Simulation summary

wurtzite GaN (P63mc), +1.2% equibiaxial strain in (11-20) by DFT (PBE) -> calculated minimum vertical band gap 1.509 eV [measured: unstrained GaN (P63mc): band gap = 3.39 eV (bulk)]
Ge2ZrHfO6 (P4/mmm), cell parameters taken from Ge2ZrTiO6 by DFT (PBE) -> calculated minimum vertical band gap 1.611 eV
ordered Hf0.5Zr0.5O2 (I-4m2), cell parameters taken from HfTiO4 by PBE+U -> calculated minimum vertical band gap 4.315 eV
Cs4ZnCl6 (Im-3m), +3% uniaxial strain along [001] by HSE06@PBE -> calculated minimum vertical band gap 5.328 eV
AlP (P63/mmc) by DFT-LDA -> calculated minimum vertical band gap 0.923 eV [measured: AlP (F-43m): smallest direct gap = 3.6 eV (298 K, at zone centre)]
HfGeO4 (P-4m2) by HSE06 hybrid DFT -> calculated minimum vertical band gap 2.649 eV
Cs3As5O9 (P31m) by BLYP -> calculated minimum vertical band gap 3.269 eV
Ba2SnTiO6 (P4/mmm), -3% biaxial strain in the (001) plane, other dimensions held by TPSS -> calculated minimum vertical band gap 2.250 eV
Sb2SSeTe (R3m), -0.75% equibiaxial strain in (0001) by B3LYP (remark: doubtful: the step to a band edge, which was taken from another method's bands, may not hold here) -> calculated minimum vertical band gap 1.094 eV
Mg3PAs (Pmm2), +3% biaxial strain in the (001) plane by PBE+D3 -> calculated minimum vertical band gap 0.945 eV
β-Si3N4 (P63/m), -0.75% equibiaxial strain in (10-10) by WC -> calculated minimum vertical band gap 4.407 eV [measured: unstrained Si3N4 (c (cubic), Fd-3m): band gap = 4.8 eV]
ScPb2TaO6 (Pmm2), -1% equibiaxial strain in (001) by LAK -> calculated minimum vertical band gap 3.419 eV
Sr2SbCl (P3m1) by DFT (PBEsol) -> calculated minimum vertical band gap 1.229 eV
MgSiCSe (R3m), cell parameters taken from MgGeCSe by PBEsol+D3(BJ) (remark: doubtful: the gap is so narrow that the bands may be crossed or inverted) -> calculated minimum vertical band gap 0.067 eV
Mg3CTe (Pm-3m) by r2SCAN meta-GGA -> calculated minimum vertical band gap 1.182 eV
HfSSe (P2/m), +1.5% equibiaxial strain in (100) by r2SCAN meta-GGA -> calculated minimum vertical band gap 1.032 eV